Compound & Space group & System & Method & Remark & Result \\
\hline
Mg3SnS4 & P4/mmm & +5.4% shear deformation between [100] and [001] & r2SCAN & without LO-TO splitting & highest Γ-point phonon frequency 316 cm⁻¹ \\
RbKNaP & P6_3mc & - & r2SCAN & without LO-TO splitting & highest Γ-point phonon frequency 184 cm⁻¹ \\
Sc4Y3N7 & R3m & - & HSE06 & - & calculated Eg (direct) 1.712 eV \\
Cs2KRbCa4Sb4 & I4mm & - & LDA & - & directionally averaged hole effective mass (harmonic mean) 0.760 m_e; isotropic shear modulus μ (Hill approximation) 9.25 GPa; Young's modulus E in the Hill approximation 24.28 GPa; highest zone-center phonon frequency of the computed cell 228.8 cm⁻¹; mixing energy relative to CsRbCa2Sb2 and CsKCa2Sb2 in the P4mm structure 0.089 meV per atom; polycrystalline Poisson's ratio ν (Hill average) 0.313 \\